| Crystal | Symmetry | Case | Theory | Remark | Result |
|---|---|---|---|---|---|
| rhodium monosilicide | Pnma | interstitial P, P kicks out one Si and occupies its site, PH$_3$ and H$_2$ partial pressures of 1 bar each, neglecting compound formation | RPBE on rescaled r2SCAN geometries | not checked against measurements; the lowest interstitial has a host atom off its site, which may take a high barrier to reach; in the undisturbed crystal it would dissolve less, bind to vacancies more strongly and perhaps move faster | log₁₀ solubility of P (P/host atomic ratio) at 100 °C -34.4; log₁₀ solubility of P (P/host atomic ratio) at 400 °C -18.6; log₁₀ solubility of P (P/host atomic ratio) at 800 °C -11.2 |
| wolfram | Pm-3n | interstitial P, PH$_3$/H$_2$ atmosphere at 1 bar per gas, in the absence of compound formation | PBEsol on rescaled r2SCAN geometries | not checked against measurements | log₁₀ solubility of P (P/host atomic ratio) at 100 °C -47.8; log₁₀ solubility of P (P/host atomic ratio) at 400 °C -26.3; log₁₀ solubility of P (P/host atomic ratio) at 800 °C -16.3 |
| ruthenia | P4$_2$/mnm | interstitial P, PH$_3$/H$_2$ atmosphere at 1 bar per gas, in the absence of compound formation | RPBE on rescaled r2SCAN geometries | not checked against measurements; run without spin, though r2SCAN would give the crystal moments | log₁₀ solubility of P (P/host atomic ratio) at 100 °C -3.8; log₁₀ solubility of P (P/host atomic ratio) at 400 °C -2.1 |